YNiBi in P63mc was studied in DFT (r2SCAN), where its ρ_calc equals 8.88 g/cm^3, its signed distance to the hull of all other phases (positive above) equals 38 meV/atom and its cohesive energy (E_coh) equals 4.40 eV atom⁻¹. Within DFT (r2SCAN), PaRuSiP7 in P-3 is found to have a ρ_calc of 5.30 g/cm^3, a signed distance to the hull of all other phases (positive above) of 180 meV/atom and a cohesive energy (E_coh) of 4.57 eV atom⁻¹. Within DFT (r2SCAN), orthorhombic BaCaMgTe₃ (barium calcium magnesium telluride) in Pnma is found to have a ρ_calc of 4.61 g/cm^3, a signed distance to the hull of all other phases (positive above) of 57 meV/atom and a cohesive energy (E_coh) of 3.75 eV atom⁻¹. Within DFT (r2SCAN), cubic Mn₂TiGe (manganese titanium germanide) in Fm3̄m is found to have a ρ_calc of 6.83 g/cm^3, a signed distance to the hull of all other phases (positive above) of 160 meV/atom, a cohesive energy (E_coh) of 4.03 eV atom⁻¹ and an electronic DOS g(EF) of 0.56 per eV per atom. hexagonal Hf₃VB₈ (hafnium vanadium boride) in P6/mmm was studied in DFT-LDA, where its ρ_calc equals 10.34 g/cm^3, its signed distance to the hull of all other phases (positive above) equals 26 meV/atom and its electronic DOS g(EF) equals 0.23 per eV per atom. Within r2SCAN+rVV10, monoclinic Y₄Ta₂₀Bi₄Sb₇O₄ in C2/m is found to have a ρ_calc of 12.52 g/cm^3, a signed distance to the hull of all other phases (positive above) of 111 meV/atom, a cohesive energy (E_coh) of 6.56 eV atom⁻¹ and an electronic DOS g(EF) of 0.38 per eV per atom. Within r2SCAN+rVV10, trigonal HfBi₆Te₂ (hafnium bismuth telluride) in P3̄m1 is found to have a ρ_calc of 8.94 g/cm^3, a signed distance to the hull of all other phases (positive above) of 56 meV/atom, a cohesive energy (E_coh) of 3.27 eV atom⁻¹ and an electronic DOS g(EF) of 0.244 per eV per atom. cubic Mg₆CBi₂ in Fm3̄m was studied in DFT (r2SCAN), where its ρ_calc equals 5.16 g/cm^3, its cohesive energy (E_coh) equals 2.64 eV atom⁻¹ and its electronic DOS g(EF) equals 0.04 per eV per atom. tetragonal UW₄C₄ (uranium tungsten carbide) in I4/m was studied in DFT (r2SCAN), where its ρ_calc equals 15.33 g/cm^3, its signed distance to the hull of all other phases (positive above) equals 83 meV/atom, its cohesive energy (E_coh) equals 7.70 eV atom⁻¹ and its electronic DOS g(EF) equals 0.49 per eV per atom. Within DFT (r2SCAN), monoclinic Te₅Se in P2/c is found to have a ρ_calc of 5.29 g/cm^3, a signed distance to the hull of all other phases (positive above) of 37 meV/atom and a cohesive energy (E_coh) of 2.28 eV atom⁻¹. Within r2SCAN+rVV10, tetragonal Mg₂ZnAs₂ (magnesium zinc arsenide) in I4₁/acd is found to have a ρ_calc of 3.95 g/cm^3, a signed distance to the hull of all other phases (positive above) of 67 meV/atom and a cohesive energy (E_coh) of 2.82 eV atom⁻¹. tetragonal In₂TeSe₄ in I4/m was studied in r2SCAN+rVV10, where its ρ_calc equals 5.61 g/cm^3, its signed distance to the hull of all other phases (positive above) equals -2 meV/atom and its cohesive energy (E_coh) equals 3.15 eV atom⁻¹.